DFT results

| Formula | Space group | System | Functional | Remark | Result |
|---|---|---|---|---|---|
| D03 Fe3Al | - | gallium replacing iron (next to 8 Fe), 4.17% Ga doping | r²SCAN | - | lattice constant a 5.795 Å; mean distance from the doped site to its 8 nearest neighbours 2.489 Å; change in volume per atom 0.342 % |
| Cs2SbOF5 | I4mm | - | SevenNet-0 (machine-learned potential) | without LO-TO splitting | top optical phonon 783 cm⁻¹ |
| MgRuIrSn | F-43m | neutral ruthenium-on-magnesium antisite defect, 32-site supercell | MS1 | doubtful: the average over energy may be far from the value at the Fermi level itself, and can even change the other way | density of states within about 0.4 eV of the Fermi level 0.456 states/eV per atom |
| La3Pd2Sn4 | C2/m | (010) facet, 7.0 Å thin film | r²SCAN | - | mean distance to the nearest neighbour 2.838 Å; distance between the film's outermost nuclei 5.035 Å; shortest distance between two atoms 2.640 Å |
| TeSe5 | C2 | (100) facet, 10.5 Å thin film | LDA | - | ionization potential 5.86 eV |
| ZrTi2Re8Al | P3m1 | - | r²SCAN | - | density of states within about 0.4 eV of the Fermi level 0.740 states/eV per atom; energy of mixing from Ti3Re8Al and Zr3Re8Al in the P3m1 structure -2.857 meV/atom |
| Sc2PdCu2 | I4/mmm | (101) facet, 9.6 Å thin film | GGA-PBEsol | - | density of states within about 0.2 eV of the Fermi level 0.684 states/eV per atom |
| Ba2Ca3Ag2 | C2/m | - | LDA | - | density of states within about 0.2 eV of the Fermi level 0.916 states/eV per atom |